gallium mononitride, N vacancy adjacent to a Be-on-Ga substitution, charge 0, C3v symmetry, local vibrational mode: the highest of 3, 2-fold degenerate by DFT (r2SCAN) (remark: may lie within the host's longitudinal optical band) → mode kinetic energy fraction on the defect Be 0.51, highest single-atom kinetic energy fraction of the mode among 3 N neighbors at 1.71 Å from the defect Be atom 0.11, KE(N)/KE(mode) for N at 1.71 Å from defect Be (2nd highest ratio of 3 such atoms) 0.10, fractional contribution to the mode's kinetic energy from the 3rd largest contributor of 3 nitrogen atoms 1.71 Å from the defect's beryllium 0.10
3C-carborundum (F-43m, No. 216), H in an interstitial position adjacent to H in an interstitial position, 3C polytype, charge 0, Cs symmetry, local vibrational mode: the 5th highest of 5, in a phonon gap by DFT (r2SCAN) → mode KE fraction on one C (1.08 Å from defect H) 0.43, fraction of the mode's kinetic energy on the defect H atom nearest to C 0.12, mode KE fraction on one Si (1.47 Å from defect H) 0.03
gallium monoarsenide, H in an interstitial position adjacent to an O-on-As substitution, charge +2, Cs symmetry, local vibrational mode: the 2nd highest of 5, a bend or wag of H across its bond to O by DFT (r2SCAN) → mode kinetic energy fraction on the defect H 0.95, mode kinetic energy fraction on the defect O 0.04, angular deviation from ⟨110⟩ of the motion of the hydrogen atom in the defect 0 deg